Within PBEsol, the (311) surface of KBaScWO6 (space group F-43m) (remark: may be polar) is found to have a surface energy of 1.24 J/m².

the (010) PaInSr2O6 surface (space group P21/c, No. 14) was studied in r2SCAN, where its surface energy equals 1.19 J/m².

The (11-1) surface of Mg11BeSnSi11As24 (space group P1) was studied in r2SCAN (remark: may be polar), where its surface energy equals 0.82 J/m².

The (110) surface of SnGe9 (space group I-4) was studied in r²SCAN+rVV10, where its surface energy equals 1.20 J/m².

Within r2SCAN, the (11-20) Ni2Mg3 surface (space group P-3m1, No. 164) (no spin) is found to have a surface energy of 1.01 J/m².

Within r2SCAN, the (01-12) Cr3In2O12 surface (space group R-3, No. 148) (no spin) (remark: may be polar) is found to have a surface energy of 0.78 J/m².

The (103) surface of Sr3Ca(O2)4 (space group P4/mmm) was studied in r2SCAN (remark: perhaps lowered by a distortion), where its surface energy equals 0.57 J/m².

the (112) Al3WSc2 surface (space group Cmcm, No. 63) was studied in r2SCAN, where its surface energy equals 1.80 J/m².

the (101) AlCdMgAgTe4 surface (space group I-4, No. 82) was studied in r²SCAN+rVV10, where its surface energy equals 0.54 J/m².

the (0001) HfMg2CaLi2N4 surface (space group P-3m1, No. 164) was studied in r²SCAN+rVV10 (remark: may be polar), where its surface energy equals 0.76 J/m².

Within r2SCAN, the (112) ZnRh2Te surface (space group I4/mmm, No. 139) is found to have a surface energy of 0.41 J/m².

the (210) PbBr2 surface (space group Pca21, No. 29) was studied in r²SCAN+rVV10, where its surface energy equals 0.29 J/m².

The (01-12) surface of RhSn4 (space group P3121) was studied in r2SCAN, where its surface energy equals 0.71 J/m².

the (0001) Cr3H3SiCO6 surface (space group P-3, No. 147) was studied in r²SCAN+U+rVV10, where its surface energy equals 0.06 J/m².

Within r2SCAN, the (001) Au4Ba2K surface (space group I-42d, No. 122) is found to have a surface energy of 0.42 J/m².

Within r2SCAN, the (001) CrO5P surface (space group P4/n, No. 85) is found to have a surface energy of 0.04 J/m².

Within r2SCAN, the (001) Nb4SrNa3O12 surface (space group P42mc, No. 105) is found to have a surface energy of 1.08 J/m².

The (110) surface of Mg3Cu2 (space group P4132) was studied in r2SCAN, where its surface energy equals 1.05 J/m².

the (110) ZnCdTe2 surface (space group I-42d, No. 122) was studied in r²SCAN+rVV10, where its surface energy equals 0.40 J/m².

Within r2SCAN, the (010) surface of Ag3PbZn4In(AsO4)6 (space group C2) is found to have a surface energy of 0.68 J/m².

The (11-20) surface of Ba3AgSbO6 (space group R-3c) was studied in r2SCAN, where its surface energy equals 0.75 J/m².

Within r²SCAN+rVV10, the (001) GdSb8B7F64 surface (space group Pm, No. 6) is found to have a surface energy of 0.19 J/m².

Within r²SCAN+rVV10, the (101) Li3B13N13 surface (space group Pm, No. 6) is found to have a surface energy of 0.39 J/m².

Within r2SCAN, the (1-10) V2Cr2Tl3NaCl12 surface (space group P1, No. 1) is found to have a surface energy of 0.10 J/m².

Within r2SCAN, the (113) surface of VO2 (space group P4/nmm) is found to have a surface energy of 0.42 J/m².

Within r2SCAN, the (111) AlPt5Y surface (space group P4/mmm, No. 123) is found to have a surface energy of 1.74 J/m².

the (0001) Ga2Ni3GeSi3 surface (space group P3m1, No. 156) (no spin) was studied in r2SCAN, where its surface energy equals 0.89 J/m².

Within r2SCAN, the (11-26) ZrLi2TeO6 surface (space group R3, No. 146) is found to have a surface energy of 1.43 J/m².

the (10-17) GaZn7Mg6Te7Se7 surface (space group R3, No. 146) was studied in r2SCAN, where its surface energy equals 0.49 J/m².

Within r2SCAN, the (101) surface of CsSr3Zn3Si20 (space group P42/mmc) is found to have a surface energy of 0.93 J/m².

Within r2SCAN, the (11-20) Co8TlLi7C32O32 surface (space group R3m, No. 160) (no spin) is found to have a surface energy of 0.15 J/m².

the (001) CuPd(HCO3)(NO3)3 surface (space group P-1, No. 2) (another cut) was studied in r²SCAN+U+rVV10, where its surface energy equals 0.31 J/m².